Computed values

| Compound | Space group | Case | Functional | Result |
|---|---|---|---|---|
| tetragonal KTl4In5Se10 | I4/mcm | - | HSE06 hybrid DFT | theoretical band gap 1.4 eV |
| cubic SrNbO3 | - | temperature: 1600 | PET-MAD corrected by r²SCAN, by classical dynamics | mean linear thermal expansion coefficient from 300 to 1600 K by molecular dynamics with a DFT-corrected potential 9.6 ppm/°C |
| Sc5GeS5 | C2/m | - | r2SCAN meta-GGA | degree of elongation of the equilibrium particle shape 1.02; flatness of the minimum-surface-energy crystal shape 1.1; proportion of the equilibrium particle surface occupied by the dominant facet type 36 %; weighted surface energy of the Wulff shape 0.67 J/m^2; formation energy of a 5-nanometer particle -1.855 eV/atom; sphericity of the Wulff shape 0.82 |
| PaGe | Fm-3m | (100) surface | r2SCAN meta-GGA | E_vac − EF 3.7 eV |